We ran transition-state theory on optB88-vdW//r2SCAN+rVV10 on the reaction Ru(tmm)(CO)3 → Ru(tmm)(CO)2* + CO (Ru(tmm)(CO)3 = tricarbonyl(trimethylenemethane)ruthenium) at a full inhibitor layer of butyltrihydroxysilane (bound by Si(nBu)(OH)3 + H* → SiC4H11O2* + H2O; 2.8 per nm²) on amorphous SiO₂ surface bearing 4.1 OH groups per nm² (lateral cell area 1.45 nm², under 10 Pa of gas) (remark: not checked against measurements; from a constrained structure, not a true saddle; one patch of a glass that a learned potential made; the final products' energy is unknown; the slab has a lower form; with estimated vibrations) and found that its base-10 logarithm of the per-site net rate in s⁻¹ at 150 °C, assuming no competing reactions is -32.6, its base-10 logarithm of the per-site net rate in s⁻¹ at 250 °C, assuming no competing reactions is -26.7 and its base-10 logarithm of the per-site net rate in s⁻¹ at 350 °C, assuming no competing reactions is -22.6.